Simulation summary

[r2SCAN] 4H-carborundum (P63mc), ruthenium substitutional on silicon, polytype: 4H, site: Si (hexagonal), charge: +1, unpaired electrons: 1 (remark: rough, as its electronic state depends on the k-points): Ru off-site displacement Δr = 0.02 Å